Simulation summary

1. Ru substituting for Al at the Σ5 (310)[001] symmetric tilt grain boundary in IrAl with the CsCl structure, replacing aluminum 2.0 Å from the grain-boundary plane, one solute atom for every 0.85 nm²: r²SCAN (remark: not checked against measurements) segregation energy relative to a substitutional site in bulk IrAl (negative = favorable segregation) -0.98 eV